Simulation summary

| compound | symmetry | method | remark | result |
|---|---|---|---|---|
| ZrCoPd2 | Cm | DFT (r2SCAN) | the magnetic order is undecided | largest local moment 1.64 μB; saturation magnetisation μ_0M_s 0.00 T; abs((N_↑ − N_↓)/(N_↑ + N_↓)) at EF 0.00 %; energy advantage of parallel spin alignment over the best alternative arrangement -7 meV per magnetic atom |
| La5Cr5O14 | Pmc21 | r2SCAN+U | - | net spin moment 0.00 Bohr magnetons per atom |
| CaBi2O6 | P-31m | DFT (r2SCAN) | - | volume per atom 14.7 Å^3/atom |
| GeSi2P4 | C2/m | r2SCAN+rVV10 | - | theoretical density 2.82 g/cm³; E_compound − E_competing phases 43 meV atom⁻¹; cohesive energy 4.09 eV/atom |
| niobium monoselenide | C2/m | r2SCAN+rVV10 | - | volume per atom 19.2 Å^3/atom |
| BiSbSe4 | Cm | r2SCAN+rVV10 | - | theoretical density 6.47 g/cm³; E_compound − E_competing phases 10 meV atom⁻¹; cohesive energy 2.99 eV/atom |
| MnCr5N3 | Cm | DFT (PBEsol) | - | calculated energy gap 0.00 eV |
| Mn2PdBi2 | Imm2 | r2SCAN+rVV10 | - | largest local moment 4.30 μB; saturation magnetisation μ_0M_s 0.88 T; abs((N_↑ − N_↓)/(N_↑ + N_↓)) at EF 10 %; energy advantage of parallel spin alignment over the best alternative arrangement 29 meV per magnetic atom |
| Ca2SnSiTe6 | C2/m | DFT (r2SCAN) | - | enthalpy of formation -0.80 eV/atom |
| Mn2Ni2SiAs | P-6 | DFT (r2SCAN) | - | volume per atom 12.8 Å^3/atom |
| Ga2SiO5 | P-1 | r2SCAN+rVV10 | - | volume per atom 9.9 Å^3/atom |
| HfMoO4 | P21/c | r2SCAN+U | the magnetic order is undecided | largest local moment 1.28 μB; saturation magnetisation μ_0M_s 0.33 T; abs((N_↑ − N_↓)/(N_↑ + N_↓)) at EF 100 %; energy advantage of parallel spin alignment over the best alternative arrangement 0.0 meV per magnetic atom |